[transition-state theory on r2SCAN+rVV10] bare Cu(111), reaction AlH3(NMe3) → AlH3* + NMe3* (AlH3(NMe3) = trihydrido(trimethylamine)aluminium) at a full inhibitor layer of butanethiol (bound by BuSH → C4H9S* + ½ H2; 6.1 per nm²), 1.48 nm² cell, gas at 10 Pa (remark: not checked against measurements; a by-product's leaving isn't counted; a higher saddle may lie on the way; an unconfirmed saddle; includes a rearrangement of the surface; other bonds change too; the inhibitors move aside, over an unknown barrier; with estimated vibrations): log₁₀ of the net reaction rate per surface site (s⁻¹) at 150 °C, side reactions ignored = -23.5, log₁₀ of the net reaction rate per surface site (s⁻¹) at 250 °C, side reactions ignored = -19.0, log₁₀ of the net reaction rate per surface site (s⁻¹) at 350 °C, side reactions ignored = -15.9
[transition-state theory on r2SCAN+rVV10] bare (110) face of tungsten, reaction C2H5S2* → C2H5S* + S* at a full inhibitor layer of 1,2-ethanedithiol (bound by ethanedithiol → C2H5S2* + ½ H2; 3.4 per nm²), 1.48 nm² supercell (remark: this method missed its lab check on layers' densities and losses; faster ways of decomposing weren't searched; the product can fall back, so it assumes a further step that takes 1 s; the products may lie far above their lowest places; with estimated vibrations): log₁₀ of the net reaction rate per surface site (s⁻¹) at 150 °C, side reactions ignored = 10.1, log₁₀ of the net reaction rate per surface site (s⁻¹) at 250 °C, side reactions ignored = 8.2, log₁₀ of the net reaction rate per surface site (s⁻¹) at 350 °C, side reactions ignored = 6.8, log₁₀ of the net reaction rate per surface site (s⁻¹) at 450 °C, side reactions ignored = 5.8
[transition-state theory on ωB97M-V//r2SCAN+rVV10] a-HfO2 with a surface OH coverage of 6.7 per nm², reaction C6H15OSi* + H2O → C6H16OSi + OH* at a full inhibitor layer of butyl(dimethylamino)dimethylsilane (bound by SiMe2(nBu)(NMe2) + H* → SiC6H15* + C2H7N; 2.5 per nm²), surface cell area 1.19 nm², p = 10 Pa (remark: r2SCAN+rVV10 missed its lab check on layers' densities and losses; crowded by its periodic images; one patch of a glass that a learned potential made; other bonds change too; the loss may only thin the layer): log₁₀ of the net reaction rate per surface site (s⁻¹) at 150 °C, side reactions ignored = -2.2, log₁₀ of the net reaction rate per surface site (s⁻¹) at 250 °C, side reactions ignored = -0.2, log₁₀ of the net reaction rate per surface site (s⁻¹) at 350 °C, side reactions ignored = 1.1, log₁₀ of the net reaction rate per surface site (s⁻¹) at 450 °C, side reactions ignored = 2.0
[transition-state theory on optB88-vdW//r2SCAN+rVV10] bare (110) face of molybdenum, reaction [C5H4N]* + MoF6 → F* + [C5H4N]MoF5* at a full inhibitor layer of pyridine (bound by pyridine → C5H4N* + ½ H2; 4.6 per nm²), surface cell area 1.54 nm², p = 10 Pa (remark: not checked against measurements; each molecule is taken to wait as the bound ion; from a constrained structure, not a true saddle; the adsorbed precursor is ionized, so this holds only at about one per cell; the product can fall back, so it assumes a further step that takes 1 s; with estimated vibrations): log₁₀ of the net reaction rate per surface site (s⁻¹) at 250 °C, side reactions ignored = -11.8, log₁₀ of the net reaction rate per surface site (s⁻¹) at 400 °C, side reactions ignored = -9.4, log₁₀ of the net reaction rate per surface site (s⁻¹) at 550 °C, side reactions ignored = -7.8
[transition-state theory on optB88-vdW//r2SCAN+rVV10] a-Al2O3 with a surface OH coverage of 7.2 per nm², reaction O-[C5H10F3Si]* + MoO2Cl2 → O-MoO2Cl* + [C5H10F3Si]Cl at a full inhibitor layer of (dimethylamino)dimethyl(3,3,3-trifluoropropyl)silane (bound by SiMe2(C2H4CF3)(NMe2) + H* → SiC5H10F3* + C2H7N; 1.8 per nm²), less one molecule per cell,, surface cell area 1.11 nm², p = 10 Pa (remark: not checked against measurements; one patch of a glass that a learned potential made; the slab has a lower form; with estimated vibrations): log₁₀ of the net reaction rate per surface site (s⁻¹) at 250 °C, side reactions ignored = -2.9, log₁₀ of the net reaction rate per surface site (s⁻¹) at 400 °C, side reactions ignored = -1.5, log₁₀ of the net reaction rate per surface site (s⁻¹) at 550 °C, side reactions ignored = -1.3
[transition-state theory on rev-vdW-DF2//r2SCAN+rVV10] SiO2 (amorphous, dried, strained exposed Si, 1.4 free OH/nm²), reaction O-H* + Hf(MeCp)2Me(OMe) → O-Hf(MeCp)2Me* + MeOH (Hf(MeCp)2Me(OMe) = methoxo(methyl)bis(methylcyclopentadienyl)hafnium), surface cell area 1.45 nm², p = 10 Pa (remark: this method missed its lab check on sticking probabilities; one patch of a glass that a learned potential made; the slab has a lower form; with estimated vibrations): log₁₀ of the net reaction rate per surface site (s⁻¹) at 150 °C, side reactions ignored = -1.4, log₁₀ of the net reaction rate per surface site (s⁻¹) at 250 °C, side reactions ignored = -0.6, log₁₀ of the net reaction rate per surface site (s⁻¹) at 350 °C, side reactions ignored = -1.3, log₁₀ of the net reaction rate per surface site (s⁻¹) at 450 °C, side reactions ignored = -1.8
[transition-state theory on rev-vdW-DF2//r2SCAN+rVV10] bare TiN(100), reaction MoCl5 → MoCl4* + Cl* at a full inhibitor layer of CF3C2H4SH (bound by CF3C2H4SH → C3H4SF3* + ½ H2; 5.6 per nm²), less one molecule per cell,, 1.78 nm² cell, gas at 10 Pa (remark: not checked against measurements; a product has no bond to the surface, and might desorb; its electronic state is in doubt; the product can fall back, so it assumes a further step that takes 1 s; with estimated vibrations): log₁₀ of the net reaction rate per surface site (s⁻¹) at 250 °C, side reactions ignored = -14.5, log₁₀ of the net reaction rate per surface site (s⁻¹) at 400 °C, side reactions ignored = -11.9, log₁₀ of the net reaction rate per surface site (s⁻¹) at 550 °C, side reactions ignored = -11.7
[transition-state theory on r2SCAN+rVV10] bare (0001) face of ruthenium, reaction HfCp2Me2 → Hf(C5H5)Me2* + C5H5* (HfCp2Me2 = bis(cyclopentadienyl)dimethylhafnium) at a full inhibitor layer of butanethiol (bound by BuSH → C4H9S* + ½ H2; 5.7 per nm²), surface cell area 1.57 nm², p = 10 Pa (remark: not checked against measurements; a surface atom is drawn up, over an unknown barrier; from a constrained structure, not a true saddle; the final products' energy is unknown; with estimated vibrations): log₁₀ of the net reaction rate per surface site (s⁻¹) at 150 °C, side reactions ignored = -74.4, log₁₀ of the net reaction rate per surface site (s⁻¹) at 250 °C, side reactions ignored = -60.9, log₁₀ of the net reaction rate per surface site (s⁻¹) at 350 °C, side reactions ignored = -51.6